compound; space group; system; method; volume per atom [Å³/atom]
monoclinic ordered In0.75Al0.25N; Cm; biaxial ε∥ = -1.5%, (001) plane; r2SCAN; 14.0